Simulation summary

Task: estimate the r2SCAN+rVV10, against HSE06's band edges result for Ti on Al's site in Al2SbAs (I-42d).
Answer: defect's donor level, below the conduction-band bottom 1.18 eV, defect's acceptor level, above the valence-band top 1.38 eV and defect's deepest level, from the nearer band edge 0.65 eV

Q: What does a hydrogen-like model (on r2SCAN's band mass) give for an O monovacancy (VO) in cubic strontium germanate (remark: a hydrogen-like estimate)?
A: The defect's donor level, below the conduction-band bottom is 0.01 eV and the defect's deepest level, from the nearer band edge is 0.02 eV.

Q: What does r2SCAN+rVV10, against HSE06's band edges give for an interstitial Na atom (Naᵢ) in ordered Sb₂Se₂.₂₅S₀.₇₅ (P1̄, No. 2)?
A: The defect's donor level, below the conduction-band bottom is 0.11 eV, the defect's acceptor level, above the valence-band top is 1.38 eV and the defect's deepest level, from the nearer band edge is 0.11 eV.

Task: estimate the r2SCAN, against HSE06's band edges result for substitutional Mg on the Ag site (MgAg) in TaAgCa₂O₆ (P2₁/m, No. 11).
Answer: defect's donor level, below the conduction-band bottom 0.83 eV, defect's acceptor level, above the valence-band top 0.89 eV and defect's deepest level, from the nearer band edge 0.83 eV